DFT results

perovskite-type CaTiO₃ in which gallium replaces 1 of the titanium atoms and fluorine replaces 1 of the oxygen atoms in 8 formula units, most favorable arrangement found, cell and ions relaxed, space group P1, pseudo-cubic axes with a ≤ b ≤ c, monodomain fixed-strain response at 0 K | r²SCAN+rVV10 with PBEsol's Born charges and ε∞ (remark: this method missed its lab check; functionals disagree on how polar it is; the cell is polar, so this may be a frozen ferroelectric's response; r2SCAN+rVV10 overestimates undoped CaTiO3's permittivity) | large-signal εr (E ∥ b, ±1 MV/cm) 126 | induced dipole moment per unit volume along b at 1 MV/cm (dielectrically stiffer sense) 9.35 μC cm⁻² | b-axis energy storage density (ESD) at 1 MV/cm in the stiffer sense 3.99 J/cm³ | electric-field-induced polarisation under 1 MV/cm in the more polarisable sense of the b axis 12.81 μC cm⁻² | charged energy density for a b-axis field of 1 MV/cm with the dielectrically softer polarity 5.24 J/cm³
TiO₂ in the rutile structure with Ti partially replaced by La and V (1 and 1, respectively, in 8 formula units), lowest-energy configuration found, relaxed to zero stress, space group P1, ideal rutile axes with a ≤ b, single domain at 0 K and constant strain | r²SCAN+rVV10 with PBEsol's Born charges and ε∞ (remark: this method missed its lab check; the rutile cell is partly reconstructed; the cell is polar, so this may be a frozen ferroelectric's response; undoped rutile TiO2 comes out much too soft) | ΔD/(ε0 ΔE) along c between E = ±1 MV/cm 36.3 | dielectric polarization induced by a c-axis bias of 1 MV/cm of the stiffer polarity 3.09 μC cm⁻² | stored energy density at 1 MV/cm along c (stiffer field polarity) 1.54 J/cm³ | electric polarisation induced by a 1 MV/cm field in the more polarisable sense of the c axis 3.16 μC cm⁻² | stored energy density at 1 MV/cm along c (softer field polarity) 1.58 J/cm³
Ruddlesden-Popper Sr₂TiO₄ with 1 Ti replaced by Hf per 4 formula units, stress-free, space group P4/m, the ideal Ruddlesden-Popper cell's axes a ≤ b, single domain at 0 K and fixed strain | DFT-PBEsol (remark: the same calculation in r2SCAN+rVV10 missed its lab check) | large-signal εr (E ∥ b, ±1 MV/cm) 87.3 | ΔPb from 0 to 1 MV/cm (E ∥ b) 7.64 μC cm⁻² | energy storage density at 1 MV/cm along b 3.30 J/cm³
a (110) superlattice of perovskite SrTiO3 and CaHfO3, 1 and 1 cation planes in turn, stress-free, space group Ccc2, pseudocubic axes a ≤ b, single domain at 0 K and fixed strain | DFT (LDA) (remark: the same calculation in r2SCAN+rVV10 missed its lab check; the cell is polar, so this may be a frozen ferroelectric's response; omits the quantum motion that keeps real SrTiO3 non-polar) | dielectric constant perpendicular to the layers from a finite difference between ±1 MV/cm 44.2 | out-of-plane polarisation induced by a field of 1 MV/cm 3.82 μC cm⁻² | Wst (1 MV/cm, E ⊥ layers) 1.90 J/cm³
rutile TiO₂ with 7 Ti replaced by Sn in a supercell of 8 formula units, one quasi-random cell, stress-free, space group Immm, the ideal rutile cell's axes a ≤ b, single domain at 0 K and fixed strain | DFT (LDA) (remark: the same calculation in r2SCAN+rVV10 missed its lab check; undoped rutile TiO2 comes out much too soft) | large-signal εr (E ∥ b, ±1 MV/cm) 17.5 | ΔPb from 0 to 1 MV/cm (E ∥ b) 1.46 μC cm⁻² | energy storage density at 1 MV/cm along b 0.73 J/cm³
rutile TiO2 with 1 B for Ti and 1 Ta for Ti in 8 formula units, lowest arrangement found, stress-free, space group P1, the ideal rutile cell's axes a ≤ b, single domain at 0 K and fixed strain | DFT-PBEsol (remark: the same calculation in r2SCAN+rVV10 missed its lab check; the field probably drives it into or near another form; the cell is polar, so this may be a frozen ferroelectric's response; undoped rutile TiO2 comes out much too soft) | large-signal εr (E ∥ b, ±1 MV/cm) 165 | induced dipole moment per unit volume along b at 1 MV/cm (dielectrically stiffer sense) 7.65 μC cm⁻² | b-axis energy storage density (ESD) at 1 MV/cm in the stiffer sense 3.69 J/cm³ | electric-field-induced polarisation under 1 MV/cm in the more polarisable sense of the b axis 21.38 μC cm⁻² | charged energy density for a b-axis field of 1 MV/cm with the dielectrically softer polarity 10.41 J/cm³
CaZrO₃ perovskite, film orientation: (001), biaxial strain: +2%, space group: P21/m, axes: pseudocubic with a ≤ b, single domain, fixed strain, 0 K | r²SCAN+rVV10 with PBEsol's Born charges and ε∞ (remark: not checked against measurements) | out-of-plane dielectric constant between fields of ±1 MV/cm 26.6 | through-thickness polarization induced by a 1 MV/cm field 2.26 μC cm⁻² | out-of-plane energy storage density at 1 MV/cm 1.13 J/cm³
Hf-doped anatase TiO₂ (1 Hf replacing Ti per 8 f.u.), (001) film at +2% biaxial strain, space group P2, the ideal anatase cell's axes a ≤ b, single domain at 0 K and fixed strain | r²SCAN+rVV10 with PBEsol's Born charges and ε∞ (remark: this method missed its lab check; the cell is polar, so this may be a frozen ferroelectric's response) | out-of-plane dielectric constant between fields of ±1 MV/cm 31.5 | through-thickness polarization induced by a 1 MV/cm field 2.70 μC cm⁻² | out-of-plane energy storage density at 1 MV/cm 1.35 J/cm³
perovskite-type SrTiO₃ in which yttrium replaces 1 of the titanium atoms and fluorine replaces 1 of the oxygen atoms in 8 formula units, most favorable arrangement found, cell and ions relaxed, space group P1, pseudo-cubic axes with a ≤ b ≤ c, monodomain fixed-strain response at 0 K | DFT (LDA) (remark: the same calculation in r2SCAN+rVV10 missed its lab check; the field probably drives it into or near another form; the cell is polar, so this may be a frozen ferroelectric's response; omits the quantum motion that keeps real SrTiO3 non-polar) | large-signal εr (E ∥ a, ±1 MV/cm) 170 | field-induced polarization along a at 1 MV/cm (stiffer sense) 5.42 μC cm⁻² | energy storage density at 1 MV/cm along the a axis, in the stiffer sense 2.53 J/cm³ | P_ind at 1 MV/cm along the more polarizable of +a and −a 24.52 μC cm⁻² | energy storage density at 1 MV/cm along the a axis, in the softer sense 13.17 J/cm³
perovskite-type SrTiO₃ in which lanthanum replaces 1 of the strontium atoms and aluminum replaces 1 of the titanium atoms in 4 formula units, most stable arrangement found, (001)-oriented film, -3% in-plane biaxial strain, P2 symmetry, pseudocubic a ≤ b, monodomain, clamped-cell response at 0 K | DFT (LDA) (remark: the same calculation in r2SCAN+rVV10 missed its lab check; for one orientation of the dopants; omits the quantum motion that keeps real SrTiO3 non-polar) | out-of-plane dielectric constant between fields of ±1 MV/cm 82.1 | polarisation response to a 1 MV/cm field normal to the film, in the less polarisable sense 7.09 μC cm⁻² | out-of-plane Wst at 1 MV/cm (stiffer field polarity) 3.38 J/cm³
anatase TiO2 with 1 Al for Ti and 1 Ta for Ti in 8 formula units, lowest arrangement found, stress-free, space group P-42m, the ideal anatase cell's axes a ≤ b, single domain at 0 K and fixed strain | r²SCAN+rVV10 with PBEsol's Born charges and ε∞ (remark: this method missed its lab check) | large-signal εr (E ∥ b, ±1 MV/cm) 42.8 | ΔPb from 0 to 1 MV/cm (E ∥ b) 3.70 μC cm⁻² | energy storage density at 1 MV/cm along b 1.85 J/cm³
anatase-phase TiO₂ in which 1 Ga and 1 P replace Ti atoms in a cell of 8 formula units, space group P1, lowest-energy configuration sampled, fully relaxed at zero pressure, a ≤ b in the parent anatase frame, single domain, strain held fixed, 0 K | DFT (LDA) (remark: the same calculation in r2SCAN+rVV10 missed its lab check) | large-signal εr (E ∥ b, ±1 MV/cm) 31.4 | induced dipole moment per unit volume along b at 1 MV/cm (dielectrically stiffer sense) 2.68 μC cm⁻² | b-axis energy storage density (ESD) at 1 MV/cm in the stiffer sense 1.33 J/cm³ | electric-field-induced polarisation under 1 MV/cm in the more polarisable sense of the b axis 2.71 μC cm⁻² | charged energy density for a b-axis field of 1 MV/cm with the dielectrically softer polarity 1.35 J/cm³
Zn-doped anatase TiO₂ with 1 Zn substituting for Ti and 1 oxygen vacancy per 12 formula units, most stable configuration found, fully relaxed cell, monoclinic Cm, parent anatase axes with a ≤ b, monodomain, constant strain, T = 0 K | r²SCAN+rVV10 with PBEsol's Born charges and ε∞ (remark: this method missed its lab check) | large-signal εr (E ∥ b, ±1 MV/cm) 44.2 | induced dipole moment per unit volume along b at 1 MV/cm (dielectrically stiffer sense) 3.82 μC cm⁻² | b-axis energy storage density (ESD) at 1 MV/cm in the stiffer sense 1.89 J/cm³ | electric-field-induced polarisation under 1 MV/cm in the more polarisable sense of the b axis 3.83 μC cm⁻² | charged energy density for a b-axis field of 1 MV/cm with the dielectrically softer polarity 1.93 J/cm³
rutile TiO₂ with 1 Mg_Ti and 1 V_O per 8-f.u. cell, single-domain (101) thin film coherent with MoO₂, at 0 K and constant strain, energetically preferred among sampled configurations, P1 structure, axes of the rutile parent cell | DFT (LDA) (remark: the same calculation in r2SCAN+rVV10 missed its lab check; for one orientation of the dopants; the cell is polar, so this may be a frozen ferroelectric's response; undoped rutile TiO2 comes out much too soft) | out-of-plane dielectric constant between fields of ±1 MV/cm 92.3 | polarisation response to a 1 MV/cm field normal to the film, in the less polarisable sense 7.83 μC cm⁻² | out-of-plane Wst at 1 MV/cm (stiffer field polarity) 3.71 J/cm³
TiO₂ in the rutile structure with Al on 1 of the Ti sites and H on 1 of the interstitial sites in 8 formula units, lowest-energy configuration found, (001) film under -2% biaxial strain, space group P1, ideal rutile axes with a ≤ b, single domain, constant strain, 0 K | r²SCAN+rVV10 with PBEsol's Born charges and ε∞ (remark: this method missed its lab check; undoped rutile TiO2 comes out much too soft) | out-of-plane dielectric constant between fields of ±1 MV/cm 102 | polarisation response to a 1 MV/cm field normal to the film, in the less polarisable sense 8.88 μC cm⁻² | out-of-plane Wst at 1 MV/cm (stiffer field polarity) 4.35 J/cm³
PbTiO₃ perovskite, (001) film at 0% biaxial strain, space group Amm2, pseudocubic axes a ≤ b, single domain at 0 K and fixed strain | DFT-PBEsol (remark: the same calculation in r2SCAN+rVV10 missed its lab check; the cell is polar, so this may be a frozen ferroelectric's response) | out-of-plane dielectric constant between fields of ±1 MV/cm 267 | through-thickness polarization induced by a 1 MV/cm field 23.53 μC cm⁻² | out-of-plane energy storage density at 1 MV/cm 10.57 J/cm³